Computed values

Within transition-state theory on rev-vdW-DF2//r2SCAN+rVV10, the etch step (*Ge)GeBr3 + HCl(g) → *GeH + GeBr3Cl(g) (HCl breaking the last Ge-Ge back bond) on Ge(111):H (1 H per top Ge) (simulation box with 1.25 nm² in-plane area) (remark: r2SCAN+rVV10 missed its lab check on barriers; a barrierless path may exist) is found to have a log10 of the forward rate per vacant site (s⁻¹) from the gas at a reactant partial pressure of 1 Torr and 25 °C of -28.2, a log10 of the forward rate per vacant site (s⁻¹) from the gas at a reactant partial pressure of 1 Torr and 250 °C of -14.8, a log10 of the forward rate per vacant site (s⁻¹) from the gas at a reactant partial pressure of 1 Torr and 600 °C of -7.6, a log10(k/s⁻¹) for barrier crossing from the adsorbed state at 25 °C of -22.9 and a log10(k/s⁻¹) for barrier crossing from the adsorbed state at 250 °C of -8.1. Within r2SCAN+rVV10, a neutral Te atom on Ge's site in H-covered Ge(001)-2×1 (1.28 nm² cell) (remark: this method missed its lab check) is found to have an E(layer 2) − E(layer 9) of -0.57 eV, an energy of the atom in the third layer between the dimer rows relative to the ninth layer of -0.26 eV, a segregation energy from layer 9 to layer 4 (between dimer rows), negative if favorable of -0.18 eV, a ΔE(9→4) under a dimer row, negative when favorable of 0.13 eV, an energy change on moving the atom from the ninth to the sixth layer of 0.00 eV and a ΔE$_{seg}$ (ninth layer to top layer, H of that site removed as ½ H$_2$), negative if favourable of -1.81 eV. Within rev-vdW-DF2, O adatom on Ru(0001) precovered with 11.8 F atoms per nm² (slab area 1.02 × 10⁻¹⁴ cm² per cell) is found to have a net adsorbate charge (Bader partitioning of the electron density) of -0.78 e, a change in work function due to adsorption of 0.14 eV and a highest harmonic vibrational frequency of the adsorbate of 511 1/cm. Within r2SCAN+rVV10, the reaction B-O + HCl → B-Cl + H-O of one molecule with one B-O bond in BSG (Si$_{30}$B$_8$O$_{72}$, B:Si = 4:15) (at a single typical bond 1.36 Å long, where the attacked boron has 3 B–O bonds and the leaving oxygen has 1 O–B and 1 O–Si bonds 149° apart) (remark: the glass is a bond-switching model) is found to have a ΔZPE of the pre-reaction complex (vs. free molecule + bare glass) of 0.06 eV.